Calculated properties

Formula; Case; Theory; Voronoi atomic spin population ρ [electrons]
diamond cubic Si; (Zn(Si)–N(Si)) defect complex, charge 0, spin 1/2, about Cs symmetry, nucleus: Si with 4 Si at 2.35 to 2.36 Å, 3.84 Å from the atom with the most spin, mean of 2 alike; r2SCAN on HSE06 geometries; 0.016